Calculated properties

Task: estimate the r²SCAN result for a Ga atom (bonded to 4 O; 2.93 Å from the defect) at an O vacancy (charge +2; the missing O was bonded to 3 Ga; nearest metals Ga at 2.2 Å, Ga at 2.6 Å, Ga at 2.9 Å, Ga at 3.1 Å and Ga at 3.1 Å) in amorphous ternary oxide containing indium and gallium in a mole ratio of 1 to 5 (remark: not checked against measurements; a learned potential made the glass; without the cell's charged background, about 0.2 eV higher per unit of positive charge; with the core hole its sign may differ).
Answer: initial-state Ga 1s core-level binding energy shift relative to the Ga average in the defect-free film 0.62 eV and Ga 1s binding energy shift in the initial-state approximation, relative to the same atom without the defect 0.24 eV